Simulation summary

DFT-PBE gives Ba2 O9 Sr1 Ti3 in P-3m1 (-2% uniaxial deformation along [11-20]) an E(ε) − E(0) of 4.640 meV atom⁻¹ and a uniaxial stress σ (positive in tension) of -5.658 GPa.
DFT-PBEsol gives Ag2 S1 in Cmcm (-3% uniaxial deformation along [100]) an E(ε) − E(0) of 1.606 meV atom⁻¹ and a uniaxial stress σ (positive in tension) of -0.933 GPa.
PET-MAD-S 1.6 (machine-learned potential) predicts that Hf1 Mo3 N4 in P-3m1 (+4.5% shear deformation between [1-100] and [0001]) has an E(ε) − E(0) of 15.55 meV atom⁻¹ and a shear stress of 10.68 GPa.
PET-OMat-S (machine-learned potential) predicts that As3 Cr2 Hg4 I3 in Pm (+1.5% (100) biaxial strain) has an E(ε) − E(0) of 1.245 meV atom⁻¹ and a mean biaxial stress (tension positive) of 0.390 GPa.